Calculated properties

* SnGaAg2Sr (I4mm, No. 107): r2SCAN bulk elastic modulus 60 GPa